Simulation summary

Crystal, Case, Functional, Remark, Result
β-Si₃N₄(0001) functionalized with NH₂ at 6.0/nm² and NH at 6.0/nm², "band of the antisymmetric N-H stretch of weakly hydrogen-bonded NH2 bonded to Si (one mode per cell) at the reacting site after the step N-H* + N-Hf(NH2)3* → (N)2Hf(NH2)2* + NH3 (earlier: HfCl4 binds at N-H and loses Cl as HCl, then NH3 replaces the grafted group's Cl with NH2, releasing HCl (three times)), 1.5 nm² surface cell", DFT (PBEsol), the product may have lower forms, average length of the bonds undergoing the stretching vibration 1.021 Å
clean (110) surface of molybdenum, "band of the C-C stretch of CH2 bonded to C and Ru (mixed with the C-C stretch of CH3 bonded to C; one mode per cell) at the reacting site after the step Ru(dmbd)(CO)3 → Ru(dmbd)(CO)2* + CO* (dmbd = 2,3-dimethylbutadiene), 1.1 nm² surface cell", DFT (PBEsol), the product may have lower forms, average length of the bonds undergoing the stretching vibration 1.433 Å
α-cristobalite SiO₂(101) with a single-silanol density of 4.9 nm⁻², "band of the O-H stretch of OH bonded to Hf (the 2nd highest in wavenumber of 3 such; one mode per cell) at the reacting site before the step Hf-O-H* + TiCl4 → Hf-O-TiCl3* + HCl (earlier: HfCl4 binds at O-H and loses Cl as HCl, then H2O replaces the grafted group's Cl with OH, releasing HCl (three times)), 1.6 nm² surface cell", r2SCAN+rVV10, -, average length of the bonds undergoing the stretching vibration 0.959 Å; longitudinal interatomic force constant (Cartesian IFC) of the bond 51.2 eV/Å²
clean (0001) surface of ruthenium, "band of the Ru-O stretch of O bonded to Mo and Ru (mixed with the Mo-Cl stretch of Cl bonded to Mo; the higher in wavenumber of 2 such; one mode per cell) at the reacting site before the step MoO2Cl* → MoO2* + Cl* (earlier: MoO2Cl2 dissociates at its bond to Cl), 1.0 nm² surface cell", r2SCAN+rVV10, -, average length of the bonds undergoing the stretching vibration 2.072 Å; longitudinal interatomic force constant (Cartesian IFC) of the bond 7.1 eV/Å²; contribution of the assigned motion to the band 77 %